Within LAK on r2SCAN geometries, a Ga atom (bonded to 4 O; 3.47 Å from the defect) at interstitial H (charge -1; as H on metal; nearest metals Zn at 1.6 Å, In at 2.1 Å, Zn at 2.8 Å, In at 3.0 Å and Ga at 3.3 Å) in amorphous InGaZnO4 (remark: such values missed their lab check; a learned potential made the glass; usually not the lowest form at this charge) is found to have a ⁷¹Ga QCC (C_Q) of -9.5 MHz.